{"compound": "Al(CH3)3Cl* + Ta(CH3)3Cl* → Ta(CH3)4Cl* + Al(CH3)2Cl* step on the (110) surface of Al3Ta with Al termination", "method": "optB88-vdW//rev-vdW-DF2", "remark": "the same calculation in rev-vdW-DF2 missed its lab check; only an estimate, as no saddle converged", "activation barrier from the separately adsorbed reactants [eV]": 1.47}
{"compound": "the reaction CH3C(CH)N* + O* → CH3C(C)N* + OH* on Mo(321)", "method": "RPBE//rev-vdW-DF2", "activation barrier from the separately adsorbed reactants [eV]": 1.37}